DFT results

Mo at the Σ3 (111)[1-10] symmetric tilt grain boundary in bcc W, substituting for W, 5.75 solute atoms per nm² by DFT (r2SCAN) -> shortest Mo-W contact 2.69 Å, Bader partial charge on the Mo solute 0.18 e, normal expansion relative to the clean grain boundary -0.03 Å